DFT results

At the ωB97M-V//ωB97X-D3(BJ) level, the gas-phase reaction HN(CH3)2 + Si(NH2)4 → NH3 + Si(NH2)3(N(CH3)2) (second reactant: a molecular model of an amino group; surface modeled: silicon nitride) (remark: not checked against measurements) shows a heat of reaction ΔH at 298 K of 1.8 kJ/mol, a Gibbs free energy of reaction at 100 °C and 1 bar of 5.6 kJ/mol, a Gibbs free energy of reaction at 200 °C and 1 bar of 7.1 kJ/mol, a Gibbs free energy of reaction at 300 °C and 1 bar of 8.7 kJ/mol and a Gibbs free energy of reaction at 400 °C and 1 bar of 10.4 kJ/mol.